We ran vdW-DF-cx on intermetallic Co₄InSn₄Pb₃ [Amm2, No. 38] (remark: doubtful: it includes the strain energy of another functional's geometry) and found that its alloy formation enthalpy from the P4/mbm parent compounds CoInSn and CoSnPb is -2.464 meV per atom.